Simulation summary

crystal & symmetry & functional & result \\
\hline
orthorhombic Ta-V-Mo compound Ta$_5$VMo$_6$ & #71 & r2SCAN meta-GGA & average Ta Bader charge 0.53 e; average V Bader charge 0.74 e; average Mo Bader charge -0.57 e \\
triclinic Fe$_2$V$_3$SbP$_6$O$_{24}$ & #1 & r²SCAN+U & effective mass of holes at 11° to the b-axis 24 m₀ \\
trigonal thallium manganese plutonium chloride TlMnPuCl$_6$ & #163 & r²SCAN+U+rVV10 & minimum Mn–Cl interatomic distance 2.55 Å; minimum Pu–Cl interatomic distance 2.72 Å; minimum Tl–Cl interatomic distance 3.15 Å \\
monoclinic lutetium ruthenium oxide LuRu$_3$O$_9$ & #11 & r2SCAN meta-GGA & electron effective mass along the b axis 1.2 m₀; effective electron mass at 2° to the a direction 1.3 m₀; electron effective mass at 2° from c* 3.2 m₀ \\
rhombohedral potassium lead neptunium sulfide K$_2$PbNp$_3$S$_8$ & #160 & r²SCAN+rVV10 & occupation n_5f per Np atom 3.9; occupied Np 5f band centre relative to the VBM -0.75 eV; occupation n_3p per S atom 4.6; occupied S 3p band centre relative to the VBM -1.98 eV \\
monoclinic CrB$_2$F$_8$ & #12 & HSE06 hybrid DFT & calculated bandgap energy 4.27 eV \\
monoclinic Ta-Ga-Al compound Ta$_2$Ga$_3$Al & #12 & r2SCAN meta-GGA & unscreened plasma energy of the conduction electrons 3.39 eV; minimum unscreened plasma energy over polarizations 1.99 eV; energy of the lowest-lying plasmon 17.36 eV; solar absorptivity of the opaque material 43 %; light transmittance τ$_v$ of a 10 nm layer 18 %; width of the hyperbolic frequency range 0.00 eV \\
monoclinic PbNi$_3$P$_4$O$_{14}$ & #14 & r²SCAN+U & normalized volume derivative of the magnetic moment, (V/M)(dM/dV) 0.00; inverse volume compressibility 105 GPa \\
BaRhIrSb2 & I-4m2 & r²SCAN+rVV10 & ΔH$_f$ -0.66 eV per atom \\
rhombohedral mercury uranium bromide HgUBr$_3$ & #148 & r²SCAN+rVV10 & minimum U–Br interatomic distance 2.93 Å; minimum Hg–U interatomic distance 3.24 Å \\
orthorhombic bismuth oxysulfide & #58 & HSE06 hybrid DFT & calculated bandgap energy 1.58 eV \\
triclinic V$_4$O$_3$F$_9$ & #1 & r²SCAN+U shifted to the HSE06 gap & calculated absorption edge offset above E$_g$ 0.33 eV; E$_{onset}$ (direct absorption, α = 10/μm) 3.00 eV; α$_{direct}$ at λ = 589 nm 0.00 per μm; photovoltaic efficiency limit of a 0.5 μm film from direct optical transitions 8.7 % \\